PbTiBr6, nanosheet, +0.8% uniaxial strain along a shortest lattice vector; GLLB-SC; harmonic mean of the directional hole effective masses: 1.190 m_0
B2 cesium auride, at 4 GPa; DFT (PBE); harmonic mean of the directional hole effective masses: 0.103 m_0
Ba2TiSnO6 in Fm-3m; mBJ (remark: doubtful); harmonic mean of the directional hole effective masses: 1.285 m_0
tetragonal GaBAs2 in P-4m2; r2SCAN meta-GGA; harmonic mean of the directional hole effective masses: 0.172 m_0
monoclinic Pb3Ti2SnO9 in Pm, +1% biaxial strain in the (001) plane; PBE+U; harmonic mean of the directional hole effective masses: 0.607 m_0
tetragonal Zn7S5Se2 in I-4m2, +3.38% shear strain between [001] and [100]; PBEsol+D3; harmonic mean of the directional hole effective masses: 0.362 m_0
tetragonal SrAl2TiO6 in P4/mmm; r²SCAN+rVV10; harmonic mean of the directional hole effective masses: 0.668 m_0
monoclinic barium dititanate in C2, -1.2% biaxial strain in the (100) plane; DFT (PBEsol); harmonic mean of the directional hole effective masses: 2.465 m_0; ΔE vs. the undeformed cell: 2.873 meV atom⁻¹; mean in-plane stress σ∥ (positive = tensile): -2.969 GPa
monoclinic SnGeSiN4 in Pm, +2% biaxial strain in the (001) plane; DFT (PBE) (remark: doubtful); harmonic mean of the directional hole effective masses: 2.142 m_0; ΔE vs. the undeformed cell: 8.607 meV atom⁻¹
orthorhombic GaSc5N6 in Amm2, -0.5% biaxial strain in the (001) plane; DFT (PBEsol); harmonic mean of the directional hole effective masses: 0.366 m_0; ΔE vs. the undeformed cell: 0.544 meV atom⁻¹; mean in-plane stress σ∥ (positive = tensile): -1.237 GPa
tetragonal KLaAu4O8 in I-4; DFT (PBEsol) (remark: doubtful); harmonic mean of the directional hole effective masses: 2.478 m_0
hexagonal boron nitride, +2% uniaxial strain along [11-20], other dimensions held; DFT-LDA (remark: doubtful); harmonic mean of the directional hole effective masses: 0.991 m_0